Calculated properties

HgPbSeSn₂Te₃ (Amm2, no. 38) was studied in PBEsol, where its ρ_calc equals 7.590 g/cm³, its mean NN distance equals 2.882 Å, its lattice parameter along the a axis equals 4.470 Å, its unit-cell parameter b equals 11.96 Å, its lattice parameter c equals 9.061 Å and its mean Pb–neighbor distance (2 nearest neighbors) equals 2.917 Å. Ti3Co3Si2Ge (P-6) was studied in PBE, where its ρ_calc equals 6.256 g/cm³, its mean NN distance equals 2.423 Å, its lattice parameter along the a axis equals 6.096 Å, its lattice parameter c equals 3.705 Å, its mean Ge–neighbor distance (9 nearest neighbors) equals 2.544 Å and its mean Si–neighbor distance (9 nearest neighbors) equals 2.468 Å. Within LDA, O₈TiZr₃ (I4̄2m, no. 121) is found to have a ρ_calc of 5.835 g/cm³, a mean NN distance of 1.971 Å, a lattice parameter along the a axis of 4.992 Å, a lattice parameter c of 10.27 Å and a mean Zr–neighbor distance (4 nearest neighbors) of 2.083 Å. Within PBE, Ag₂Fe₃NiPt₆ (C2/m, no. 12) is found to have a ρ_calc of 15.01 g/cm³, a mean NN distance of 2.671 Å, a lattice parameter along the a axis of 9.460 Å, a unit-cell parameter b of 5.598 Å, a lattice parameter c of 6.743 Å and a cell angle beta (conventional cell) of 92.20 deg. Within r2SCAN, Ba₂O₉SnSrZr₂ (Cmmm, no. 65) is found to have a ρ_calc of 6.213 g/cm³, a mean NN distance of 2.234 Å, a lattice parameter along the a axis of 5.880 Å, a unit-cell parameter b of 17.59 Å, a lattice parameter c of 4.172 Å and a mean Ba–neighbor distance (12 nearest neighbors) of 2.954 Å. Within PBE, Al₂O₈Sc₂Si (Cm, no. 8) is found to have a ρ_calc of 3.431 g/cm³, a mean NN distance of 1.847 Å, a lattice parameter along the a axis of 12.56 Å, a unit-cell parameter b of 3.012 Å, a lattice parameter c of 9.530 Å and a cell angle beta (conventional cell) of 126.4 deg. Within r2SCAN, Ge₂O₁₂SiSn₃ (P2, no. 3) is found to have a ρ_calc of 4.149 g/cm³, a mean NN distance of 1.760 Å, a lattice parameter along the a axis of 5.110 Å, a unit-cell parameter b of 5.730 Å, a lattice parameter c of 9.878 Å and a cell angle beta (conventional cell) of 93.23 deg. Cs2PbSnI5Cl (Pmmm) was studied in PBE, where its ρ_calc equals 4.250 g/cm³, its mean NN distance equals 3.336 Å, its lattice parameter along the a axis equals 6.098 Å, its unit-cell parameter b equals 6.357 Å, its lattice parameter c equals 12.72 Å and its mean Cl–neighbor distance (2 nearest neighbors) equals 3.049 Å.